DFT results

compound; space group; system; method; work function [eV]
MoGe2; P6222; (0001) surface, 9.0 Å film; MS0; 4.3